Within CCSD(T)//ωB97X-D3(BJ), the gas-phase protolysis RhCp(CO)2 + N2H4 → Rh(NH2NH)(CO)2 + CpH (remark: the same calculation in ωB97M-V missed its lab check on transition metals' reaction enthalpies) is found to have a reaction enthalpy ΔH_r (298 K) of 95.1 kJ mol⁻¹.
Within rev-vdW-DF2, the Ta(CH₃NCH₂)_ads → Ta_ads + CH₃NCH₂_ads step on the Si-terminated TaSi₂(101̄2) surface (remark: this method missed its lab check) is found to have an E_TS − E_IS, with the adsorbed reactant as initial state of 1.80 eV.